Calculations on tetragonal mercury indium selenide (space group I-4, no. 82) with r²SCAN+rVV10 yield an EFG Vzz (Hg) of -0.78 ×10²¹ V/m², a (Vxx − Vyy)/Vzz at the Hg site of 0.00, an unsigned quadrupole coupling constant (QCC) of Hg of 7.26 MHz and a highest Hg NQR frequency of 3.63 MHz.
Calculations on orthorhombic hafnium zirconium gold nitride HfZrAuN (space group Cmcm, no. 63) with r2SCAN meta-GGA yield an EFG Vzz (Hf) of -13.4 ×10²¹ V/m², a (Vxx − Vyy)/Vzz at the Hf site of 0.97, an unsigned quadrupole coupling constant (QCC) of Hf of 1088 MHz and a highest Hf NQR frequency of 209 MHz.
Calculations on tetragonal intermetallic MgTi2Ir2 (space group P4/mbm, no. 127) with r2SCAN meta-GGA yield an EFG Vzz (Ir) of 6.80 ×10²¹ V/m², a (Vxx − Vyy)/Vzz at the Ir site of 0.95, an unsigned quadrupole coupling constant (QCC) of Ir of 134 MHz and a highest Ir NQR frequency of 76.5 MHz.
With r²SCAN+rVV10, we obtain for orthorhombic rubidium potassium gold oxide Rb2KAuO2 (space group Pnnm, no. 58) an EFG Vzz (Au) of -56.6 ×10²¹ V/m², a (Vxx − Vyy)/Vzz at the Au site of 0.10, an unsigned quadrupole coupling constant (QCC) of Au of 749 MHz and a highest Au NQR frequency of 375 MHz.
With r2SCAN meta-GGA, we obtain for ScRuIr2B (space group P4/mmm) an EFG Vzz (Ru) of -5.07 ×10²¹ V/m², an unsigned quadrupole coupling constant (QCC) of Ru of 56.4 MHz, a highest Ru NQR frequency of 16.9 MHz and an EFG Vzz (Ir) of -15.8 ×10²¹ V/m².
With r2SCAN meta-GGA, we obtain for Sr2ZnIrO6 (space group I4/m) an EFG Vzz (Ir) of 2.24 ×10²¹ V/m², a (Vxx − Vyy)/Vzz at the Ir site of 0.00, an unsigned quadrupole coupling constant (QCC) of Ir of 44.2 MHz and a highest Ir NQR frequency of 22.1 MHz.
Calculations on orthorhombic intermetallic HfVIr (space group Imma, no. 74) with r2SCAN meta-GGA yield an EFG Vzz (Ir) of -11.1 ×10²¹ V/m², a (Vxx − Vyy)/Vzz at the Ir site of 0.76, an unsigned quadrupole coupling constant (QCC) of Ir of 220 MHz and a highest Ir NQR frequency of 120 MHz.
With r2SCAN meta-GGA, we obtain for iridarsenite (iridium diarsenide) (space group P21/c, no. 14) an EFG Vzz (Ir) of 17.4 ×10²¹ V/m², a (Vxx − Vyy)/Vzz at the Ir site of 0.65, an unsigned quadrupole coupling constant (QCC) of Ir of 343 MHz and a highest Ir NQR frequency of 183 MHz.
Calculations on LiUPuSe4 (space group Imma) with r²SCAN+rVV10 yield an EFG Vzz (Li) of 0.01 ×10²¹ V/m².
Calculations on tetragonal intermetallic Hf5Ru4Ir (space group P4/mmm, no. 123) with r2SCAN meta-GGA yield an EFG Vzz (Ir) of -7.46 ×10²¹ V/m², a (Vxx − Vyy)/Vzz at the Ir site of 0.00, an unsigned quadrupole coupling constant (QCC) of Ir of 147 MHz and a highest Ir NQR frequency of 73.6 MHz.
Calculations on tetragonal intermetallic Y4Ag3Au (space group P4/mmm, no. 123) with r2SCAN meta-GGA yield an EFG Vzz (Au) of -4.38 ×10²¹ V/m², a (Vxx − Vyy)/Vzz at the Au site of 0.00, an unsigned quadrupole coupling constant (QCC) of Au of 57.9 MHz and a highest Au NQR frequency of 29.0 MHz.
With r2SCAN meta-GGA, we obtain for tetragonal intermetallic WRhPdPt (space group P4mm, no. 99) an EFG Vzz (W) of 3.33 ×10²¹ V/m².
With r²SCAN+rVV10, we obtain for trigonal Cd3Hg3P2Cl6 (space group P-3m1, no. 164) an EFG Vzz (Hg) of -79.0 ×10²¹ V/m², a (Vxx − Vyy)/Vzz at the Hg site of 0.11, an unsigned quadrupole coupling constant (QCC) of Hg of 739 MHz and a highest Hg NQR frequency of 370 MHz.
With r2SCAN meta-GGA, we obtain for Sr2Ir2Cu (space group Immm) an EFG Vzz (Ir) of 8.59 ×10²¹ V/m² and a (Vxx − Vyy)/Vzz at the Ir site of 0.20.
With r2SCAN meta-GGA, we obtain for monoclinic intermetallic PtAg3 (space group C2/m, no. 12) an EFG Vzz (Pt) of -7.65 ×10²¹ V/m² and a (Vxx − Vyy)/Vzz at the Pt site of 0.29.
Calculations on tetragonal intermetallic Tm2Au2In (space group P4/mbm, no. 127) with r2SCAN meta-GGA yield an EFG Vzz (Au) of 17.7 ×10²¹ V/m², a (Vxx − Vyy)/Vzz at the Au site of 0.85, an unsigned quadrupole coupling constant (QCC) of Au of 235 MHz and a highest Au NQR frequency of 131 MHz.
With r2SCAN meta-GGA, we obtain for tetragonal intermetallic Y3Cu2Au (space group P4/mmm, no. 123) an EFG Vzz (Au) of -7.08 ×10²¹ V/m² and a (Vxx − Vyy)/Vzz at the Au site of 0.00.
With r2SCAN meta-GGA, we obtain for tetragonal intermetallic Ti3VMn2 (space group P4/mmm, no. 123) an EFG Vzz (V) of 2.73 ×10²¹ V/m², a (Vxx − Vyy)/Vzz at the V site of 0.31, an unsigned quadrupole coupling constant (QCC) of V of 3.44 MHz, a highest V NQR frequency of 0.729 MHz, an EFG Vzz (Mn) of -1.58 ×10²¹ V/m² and a (Vxx − Vyy)/Vzz at the Mn site of 0.07.
Calculations on monoclinic intermetallic Ni5Pt (space group Cm, no. 8) with r2SCAN meta-GGA yield an EFG Vzz (Pt) of -9.09 ×10²¹ V/m² and a (Vxx − Vyy)/Vzz at the Pt site of 0.20.
Calculations on cubic strontium iridium silicide Sr3Ir4Si4 (space group I-43m, no. 217) with r2SCAN meta-GGA yield an EFG Vzz (Ir) of -5.51 ×10²¹ V/m² and a (Vxx − Vyy)/Vzz at the Ir site of 0.00.
With r2SCAN meta-GGA, we obtain for trigonal intermetallic Fe7ZnAl4 (space group P-3m1, no. 164) an EFG Vzz (Zn) of 2.95 ×10²¹ V/m² and a (Vxx − Vyy)/Vzz at the Zn site of 0.47.
With r2SCAN meta-GGA, we obtain for rhombohedral calcium nickel iridium boride Ca3Ni6IrB2 (space group R-3m, no. 166) an EFG Vzz (Ir) of -36.6 ×10²¹ V/m² and a (Vxx − Vyy)/Vzz at the Ir site of 0.00.
Calculations on tetragonal intermetallic Zr12IrIn3 (space group P4/mmm, no. 123) with r2SCAN meta-GGA yield an EFG Vzz (Ir) of 7.45 ×10²¹ V/m², a (Vxx − Vyy)/Vzz at the Ir site of 0.00, an unsigned quadrupole coupling constant (QCC) of Ir of 147 MHz and a highest Ir NQR frequency of 73.5 MHz.
With r2SCAN meta-GGA, we obtain for trigonal intermetallic Y2Pd3PtAl2 (space group P3m1, no. 156) an EFG Vzz (Pt) of 2.67 ×10²¹ V/m² and a (Vxx − Vyy)/Vzz at the Pt site of 0.00.
With r2SCAN meta-GGA, we obtain for orthorhombic intermetallic Mg2PdPt (space group Cmmm, no. 65) an EFG Vzz (Pt) of 14.2 ×10²¹ V/m² and a (Vxx − Vyy)/Vzz at the Pt site of 0.43.
With r²SCAN+rVV10, we obtain for trigonal silver mercury protactinium iodide AgHg2PaI6 (space group P-3m1, no. 164) an EFG Vzz (Hg) of 1.32 ×10²¹ V/m², a (Vxx − Vyy)/Vzz at the Hg site of 0.00, an unsigned quadrupole coupling constant (QCC) of Hg of 12.4 MHz and a highest Hg NQR frequency of 6.20 MHz.
With r2SCAN meta-GGA, we obtain for triclinic lanthanum tin oxide La6SnO12 (space group P-1, no. 2) an EFG Vzz (Sn) of 9.39 ×10²¹ V/m² and a (Vxx − Vyy)/Vzz at the Sn site of 0.16.
With r²SCAN+rVV10, we obtain for CaLaAuTe3 (space group Cmcm) an EFG Vzz (Au) of 7.36 ×10²¹ V/m², a (Vxx − Vyy)/Vzz at the Au site of 0.98, an unsigned quadrupole coupling constant (QCC) of Au of 97.3 MHz and a highest Au NQR frequency of 55.9 MHz.
Calculations on rhombohedral intermetallic Sr2NiPt (space group R3m, no. 160) with r²SCAN+rVV10 yield an EFG Vzz (Pt) of 8.62 ×10²¹ V/m² and a (Vxx − Vyy)/Vzz at the Pt site of 0.00.
Calculations on SrPtBi2 (space group Cmcm) with r²SCAN+rVV10 yield an EFG Vzz (Pt) of 5.08 ×10²¹ V/m² and a (Vxx − Vyy)/Vzz at the Pt site of 0.62.
With r²SCAN+rVV10, we obtain for orthorhombic lead selenide PbSe3 (space group Pnma, no. 62) an EFG Vzz (Pb) of 5.40 ×10²¹ V/m².
With r2SCAN meta-GGA, we obtain for SrCa2Zn (space group Cmcm) an EFG Vzz (Sr) of -2.60 ×10²¹ V/m², a (Vxx − Vyy)/Vzz at the Sr site of 0.68, an unsigned quadrupole coupling constant (QCC) of Sr of 19.2 MHz, a highest Sr NQR frequency of 3.08 MHz, an EFG Vzz (Ca) of -0.93 ×10²¹ V/m² and a (Vxx − Vyy)/Vzz at the Ca site of 0.68.